{"formula": "trigonal Ca2Bi2Se5", "sg": "P-3m1, No. 164", "case": "Mg_Ca, substituted fraction x = 1/8", "xc": "PET-MAD-S 1.6+D3(BJ) (machine-learned potential)", "substitution energy [eV]": 1.8}
{"formula": "La3Au4Sn2", "sg": "C2/m", "xc": "DFT-r2SCAN", "density of states within about 0.2 eV of the Fermi level [states/eV per atom]": 0.306}
{"formula": "IrO2", "sg": "Pa-3", "case": "N substituting for O, 1 in 16", "xc": "DFT-r2SCAN", "substitution energy [eV]": 1.9}
{"formula": "KClF2", "sg": "R-3m", "case": "(11-20) surface, 8.6 Å film", "xc": "DFT-r2SCAN", "surface energy [J/m²]": 0.2}